Computed values

r²SCAN run on ZnO, doped with 10^15.4 cm⁻³ Li, grown at 600 °C with anion share 1 and 10^0 bar of hydrogen (remark: hydrogen from H2 or its compound with the anion, whichever gives it the lower chemical potential) finished: Fermi level position at 300 K = 0.276 eV, log10 of the solid solubility limit in atoms/cm³ = 20.33, dopant chemical potential relative to saturation = -1.36 eV
r²SCAN run on GaN grown in a hydrogen ambient (10^0 bar, 950 °C, anion share 1) with Mg at a doping level of 10^15.3 cm⁻³ and given a post-growth anneal at 950 °C (remark: hydrogen from H2 or its compound with the anion, whichever gives it the lower chemical potential) finished: Fermi level position at 300 K = 0.282 eV, EA − EV = 0.218 eV